Calculated properties

[r²SCAN+rVV10] MgSb2F8 (C2/m): hole mass (at 3° from c) = 0.79 m_e, hole mass (along b) = 5.0 m_e, hole mass (at 3° from the normal to the bc plane) = 16 m_e
[r²SCAN+U] MnNbO₄ (C2/m): hole mass (at 28° from [101]) = 2.2 m_e, hole mass (along b) = 3.2 m_e
[DFT-r2SCAN] NaZnP (P4/nmm): hole mass (in the ab plane) = 0.32 m_e, hole mass (along c) = 2.8 m_e
[DFT-r2SCAN] Nd₂Si₂O₇ (P2₁/c): hole mass (at 15° from a) = 2.2 m_e, hole mass (at 15° from the normal to the ab plane) = 5.7 m_e, hole mass (along b) = 6.0 m_e
[DFT-r2SCAN] Hf₃N₄ (C2/m): hole mass (at 16° from the normal to the bc plane) = 0.49 m_e, hole mass (along b) = 1.1 m_e, hole mass (at 16° from c) = 1.1 m_e
[r²SCAN+rVV10] Na₃YPu₂Te₆ (C2/m): hole mass (at 2° from a) = 0.32 m_e, hole mass (along b) = 1.1 m_e, hole mass (at 2° from the normal to the ab plane) = 3.3 m_e
[DFT-r2SCAN] CsTl₂ZnF₅ (I4/mcm): hole mass (in the ab plane) = 1.0 m_e
[r²SCAN+rVV10] HgPuO₂(TeO₃)₂ (C2/m): hole mass (along b) = 8.0 m_e, hole mass (normal to the bc plane) = 32 m_e, hole mass (along c) = 38 m_e
[r²SCAN+rVV10] Zr6CI12 (R-3): hole mass (in the ab plane) = 18 m_e, hole mass (along c) = 0.61 m_e
[r²SCAN+rVV10] ZrS₂ (I4/m): hole mass (in the ab plane) = 0.69 m_e, hole mass (along c) = 1.1 m_e
[r²SCAN+U] PbUNbO6 (P-31c): hole mass (in the ab plane) = 18 m_e, hole mass (along c) = 6.6 m_e
[DFT-r2SCAN] RbBa₂IO₆ (R3̄): hole mass (in the ab plane) = 2.7 m_e, hole mass (along c) = 3.5 m_e
[DFT-r2SCAN] CsPuTeO6 (Imma): hole mass (along c) = 3.2 m_e, hole mass (along b) = 5.8 m_e, hole mass (along a) = 7.1 m_e
[r²SCAN+rVV10] C₁₇H₁₅ClO₃S (P1̄): hole mass (at 9° from [1−10]) = 8.1 m_e, hole mass (at 19° from [110]) = 18 m_e
[r²SCAN+rVV10] KTlAg₂Cl₆ (R3): hole mass (in the ab plane) = 2.3 m_e, hole mass (along c) = 1.6 m_e
[DFT-r2SCAN] CuCoSnS4 (Imma): hole mass (along c) = 1.3 m_e, hole mass (along b) = 1.7 m_e, hole mass (along a) = 1.8 m_e
[r²SCAN+U] Na₂NiSi₄O₁₀ (P1̄): hole mass (at 10° from [111]) = 16 m_e, hole mass (at 20° from a) = 25 m_e
[r²SCAN+rVV10] AcZnGeI (R3̄m): hole mass (in the ab plane) = 1.3 m_e, hole mass (along c) = 25 m_e
[r²SCAN+rVV10] CsTlZn₂Cl₈ (R3̄): hole mass (in the ab plane) = 4.7 m_e, hole mass (along c) = 49 m_e
[r²SCAN+U+rVV10] MnHCl₃ (P1̄): hole mass (along a) = 0.68 m_e
[r²SCAN+rVV10] SrSnTeSe (Pmm2): hole mass (along b) = 0.058 m_e, hole mass (along c) = 0.65 m_e, hole mass (along a) = 0.84 m_e
[r²SCAN+rVV10] NaAuUTe₃ (Cmcm): hole mass (along c) = 1.5 m_e, hole mass (along a) = 1.8 m_e
[r²SCAN+U] Y₂MgVO₆ (P2₁/c): hole mass (along a) = 9.2 m_e, hole mass (along b) = 13 m_e
[DFT-r2SCAN] ordered In₀.₂₅Al₀.₇₅N (Cm): hole mass (along b) = 0.60 m_e, hole mass (along c) = 2.9 m_e, hole mass (normal to the bc plane) = 48 m_e
[r²SCAN+rVV10] CsAuCl₂ (P6₃/mmc): hole mass (in the ab plane) = 9.3 m_e, hole mass (along c) = 1.2 m_e
[DFT-r2SCAN] BaCa₂MoN₄ (Pbca): hole mass (along c) = 5.7 m_e, hole mass (along b) = 7.0 m_e, hole mass (along a) = 7.5 m_e
[r²SCAN+rVV10] Ag₂PbCdCl₆ (R3̄): hole mass (in the ab plane) = 3.8 m_e, hole mass (along c) = 6.6 m_e
[DFT-r2SCAN] Ho₂Au₅F₂₁ (P1̄): hole mass (at 18° from [01−1]) = 23 m_e, hole mass (at 10° from a) = 27 m_e, hole mass (at 12° from [011]) = 48 m_e
[DFT-r2SCAN] Ra₃In₂O₅F₂ (I4/mmm): hole mass (in the ab plane) = 0.58 m_e
[r²SCAN+rVV10] Tl₅BiSe₄ (C2/m): hole mass (along b) = 0.30 m_e, hole mass (at 4° from the normal to the ab plane) = 0.32 m_e, hole mass (at 4° from a) = 1.8 m_e
[r²SCAN+rVV10] C₁₈H₁₈O₄S₂ (C2): hole mass (along b) = 4.5 m_e, hole mass (at 10° from the normal to the bc plane) = 7.0 m_e, hole mass (at 10° from c) = 28 m_e
[r²SCAN+U+rVV10] LiWBr₆ (C2/m): hole mass (at 6° from the normal to the bc plane) = 2.2 m_e, hole mass (along b) = 3.3 m_e, hole mass (at 6° from c) = 7.5 m_e